Computed values

[r2SCAN meta-GGA] defect complex of an oxygen vacancy and an added hydrogen atom near the a-Al2O3/a-InGaZn4O7 heterointerface, a-InGaZn4O7 side of interface 1, d = 2.2 Å (remark: one site in one model; the glass itself may hold the carrier; the passivant doesn't stay bonded at the defect; includes a wider rearrangement of the stack; its depth differs with its charge; the same calculation in HSE06 missed its lab check): transition level above valence band of amorphous InGaZn4O7 (+3/+1) = 0.84 eV